Computed values

Task: estimate the PBEsol result for a neutral gold vacancy (VAu) (next to 9 Au and 3 Sn) in zeta′-SnAu₅ (supercell size: 24 atoms, chemical potential limit: Au-rich).
Answer: ΔEf 0.33 eV

Q: What does PBEsol give for a neutral selenium-on-lead antisite defect (SePb) (next to 3 S and 3 Se) in trigonal Pb₃SSeTe in P3m1 (relative to the pure elements, supercell of 24 atoms)?
A: The ΔEf is 2.16 eV.

Task: estimate the vdW-DF2 result for neutral interstitial oxygen (Oᵢ) in Cu3Au-type Ir₃V (supercell size: 32 atoms, chemical potential limit: V-rich) (remark: doubtful: it includes the strain energy of another functional's geometry).
Answer: ΔEf 2.59 eV

Q: What does LDA give for a neutral cobalt vacancy (VCo) in rhombohedral CoNiSi₄ in R3̄m (relative to the pure elements, supercell of 24 atoms) (remark: doubtful: it includes the strain energy of another functional's geometry)?
A: The ΔEf is 3.39 eV.

Task: estimate the r2SCAN result for a neutral O interstitial in ZrTi3O8 in Cm (48-atom cell, from the pure elements) (remark: doubtful: it includes the strain energy of another functional's geometry).
Answer: ΔEf 0.97 eV

Task: estimate the r2SCAN result for neutral interstitial lithium (Liᵢ) in trigonal SnGe₃Si₈ in P3m1 (relative to the pure elements, supercell of 36 atoms) (remark: doubtful: it includes the strain energy of another functional's geometry).
Answer: ΔEf 0.38 eV

Q: What does PBEsol give for a neutral molybdenum self-interstitial (Moᵢ) in hexagonal MoWTe₄ in P6̄m2 (relative to the pure elements, supercell of 24 atoms) (remark: doubtful: it includes the strain energy of another functional's geometry)?
A: The ΔEf is 3.06 eV.

Task: estimate the PBE result for a neutral carbon-on-nitrogen antisite defect (CN) (site 2 of 2) in orthorhombic TiHf₂CN₂ in Imm2 (relative to the pure elements, supercell of 30 atoms).
Answer: ΔEf 1.56 eV